Calculated properties

According to Meep, on r²SCAN with the gap of HSE06, TlSbO2 (Pbcm) (gap: HSE06) has a mask-induced best-focus difference between two pitches of 6.2 nm and a dense L/S contrast of the mask of 99.0 %.
At the Meep, on r²SCAN+rVV10 with the gap of HSE06 level, sodium selenide (Na3Se4) (P1) (gap: HSE06) shows a mask-induced best-focus difference between two pitches of 10.6 nm and a dense L/S contrast of the mask of 100 %.
At the Meep, on r²SCAN level, 4H-indium nitride (gap: HSE06) shows a mask-induced best-focus difference between two pitches of 10.1 nm and a dense L/S contrast of the mask of 100 %.
According to Meep, on r²SCAN, tungsten molybdenum aluminum boride (W3MoAl4B4) (Pmm2) (gap: HSE06) has a mask-induced best-focus difference between two pitches of 6.2 nm and a dense L/S contrast of the mask of 92.7 %.
According to Meep, on PBEsol, Nb2IrAl3 intermetallic (P63/mmc) (gap: HSE06) has a mask-induced best-focus difference between two pitches of 6.4 nm and a dense L/S contrast of the mask of 95.7 %.
At the Meep, on r²SCAN with the gap of HSE06 level, LiZnTiVN4 (Pc) (gap: HSE06) shows a mask-induced best-focus difference between two pitches of 5.8 nm and a dense L/S contrast of the mask of 98.3 %.
According to Meep, on r²SCAN+rVV10 with the gap of HSE06, sodium indium aluminum telluride (Na4In3AlTe8) (P-4) (gap: HSE06) has a mask-induced best-focus difference between two pitches of 6.3 nm and a dense L/S contrast of the mask of 95.1 %.
At the Meep, on r²SCAN+U with the gap of HSE06 level, silver copper oxide (Ag2CuO4) (P21/c) (gap: HSE06) shows a mask-induced best-focus difference between two pitches of 8.8 nm and a dense L/S contrast of the mask of 98.0 %.
At the Meep, on r²SCAN+rVV10 level, iridium selenide (Ir5Se8) (C2/m) (gap: HSE06) shows a mask-induced best-focus difference between two pitches of 5.7 nm and a dense L/S contrast of the mask of 97.3 %.